Relaxed structures from a DFT study of an SnS-type monolayer of GeSe; at +4% strain along the armchair axis with the other axis held

They can include metastable forms, forms that only their symmetry keeps from distorting, and reference structures, such as a clean host or a free molecule. Many lattices were held, and may come from another functional.

A free-standing sheet (2 Ge and 2 Se atoms), relaxed in r2SCAN+rVV10:
4
Lattice="4.8004 0 0 0 3.7723 0 0 0 17" pbc="T T F"
Se 1.416 0 6.917
Ge 2.81 1.886 7.993
Ge 0.027 0 9.007
Se 1.42 1.886 10.083

A free-standing sheet (2 Ge and 2 Se atoms), relaxed in r2SCAN:
4
Lattice="4.943 0 0 0 3.7529 0 0 0 17" pbc="T T F"
Se 1.459 0 6.919
Ge 2.863 1.876 7.987
Ge 0.058 0 9.013
Se 1.462 1.876 10.081

A free-standing sheet (2 Ge and 2 Se atoms), relaxed in PBEsol:
4
Lattice="4.2334 0 0 0 3.9433 0 0 0 17" pbc="T T F"
Se 1.221 0 6.88
Ge 2.541 1.972 7.951
Ge 4.194 0 9.049
Se 1.281 1.972 10.12

A free-standing sheet (2 Ge and 2 Se atoms), relaxed in LDA:
4
Lattice="4.1869 0 0 0 3.9126 0 0 0 17" pbc="T T F"
Se 1.199 0 6.894
Ge 2.524 1.956 7.944
Ge 4.137 0 9.056
Se 1.275 1.956 10.106
